First-principles data

According to PBEsol+D3(BJ), LaAgGaIn (F-43m) (remark: doubtful: it includes the strain energy of another functional's geometry) has a formation energy from the elements of -0.41 eV/atom. According to HSE06, MgLu2HfO6 (R3) (remark: doubtful: it includes the strain energy of another functional's geometry) has a formation energy from the elements of -3.45 eV/atom. At the HSE06 level, LaAgNiZn (R3m) (constrained to the LaRhNiZn lattice) shows a density of states N(E) averaged over approximately EF ± 0.2 eV of 0.481 states/eV per atom and a mean carrier speed at the Fermi energy of 5.492 10⁵ m/s. According to rVV10, HfZrTiSeS5 (Cm) has a harmonic average of the effective mass of holes over crystal directions of 0.298 m_0 and a frequency of the highest optical mode at Γ in the computed cell of 329.8 1/cm. At the r²SCAN level, Ti3NbMoAl3 (P4mm) shows a cell volume per atom of 16.2 Å^3/atom. At the r2SCAN+D3(BJ) level, CaGa2SiN4 (I-42m) shows a formation energy from the elements of -1.00 eV/atom. According to PBEsol+SOC, GdTeCl (P4/nmm) has a magnetic moment per atom of 2.31 μB per atom. At the PET-OMat-S (machine-learned potential) level, Mo2RhNi (P4/mmm) shows a cell volume per atom of 14.0 Å^3/atom. According to MACE-MPA-0 (machine-learned potential), FeCu4S4 (I-42m) has a lowest zone-center optical phonon frequency (negative if imaginary) of 83.53 1/cm. At the r²SCAN level, Li2HgBr2I2 (P1) shows a cell volume per atom of 33.3 Å^3/atom. According to PET-OMat-S (machine-learned potential), ordered Al0.5In0.5N (P-4m2) ([100] axis strained uniaxially by +1%) has a cell volume per atom of 13.2 Å^3/atom. According to r²SCAN, CsP3 (I4/mcm) has an ε(0) of 6.5. At the r2SCAN+D3(BJ)-ATM level, RbIrS2 (R-3m) shows a formation energy from the elements of -0.92 eV/atom. At the HSE06 level, Cr4Ru (I4/m) (ε_biax = +2% in the (001) plane) shows a theoretical VBM–CBM gap of 0.00 eV. According to r²SCAN, Sr6AlFeO2 (Fm-3m) ([111] axis strained uniaxially by -1.5%) (remark: doubtful) has an applied uniaxial stress (σ > 0 for tension) of -1.092 GPa. At the HSE06 level, GeTe2 (germanium ditelluride) (P63mc) shows a theoretical VBM–CBM gap of 0.00 eV. As measured, GeTe2 (phase not stated) has an optical gap of 0.81 eV (film, annealed at 160 °C, partly crystallised, Tauc plot).